Computed values

PbTi4(PO4)6 (space group #148); DFT (r2SCAN); NN P–O separation 1.53 angstrom; NN Ti–O separation 1.88 angstrom; NN Pb–O separation 2.58 angstrom